Computed values

When BSF (space group P-3m1, trigonal) is calculated with rev-vdW-DF2, the density is 2.45 g/cm³. When TlInTeSe (space group Fmmm) is calculated with rev-vdW-DF2, the density is 7.08 g/cm³ and the energy above competing phases is 12 meV/atom. We ran r²SCAN on Li4BeCrN4 (space group I-4, tetragonal) (treated as non-magnetic) and found that its density is 2.72 g/cm³ and its cohesive energy is 3.98 eV/atom. We ran r²SCAN on MnCu2Zn (space group F-43m, cubic) and found that its density is 8.08 g/cm³, its cohesive energy is 3.17 eV/atom and its states at Fermi level is 0.41 per eV per atom. We ran r²SCAN on Li2Ni3PdGe2 (space group R3m) and found that its density is 7.79 g/cm³, its cohesive energy is 3.99 eV/atom and its states at Fermi level is 0.56 per eV per atom. We ran r²SCAN on Sr3Pr4O9 (space group R3, rhombohedral) and found that its density is 5.53 g/cm³ and its energy above competing phases is 107 meV/atom. When CdPoO3 (space group Pna21, orthorhombic) is calculated with GGA-PBEsol, the density is 8.65 g/cm³. When Li3YAs2 (space group P-3m1, trigonal) is calculated with GGA-PBE, the density is 4.09 g/cm³, the energy above competing phases is -10 meV/atom and the cohesive energy is 3.51 eV/atom.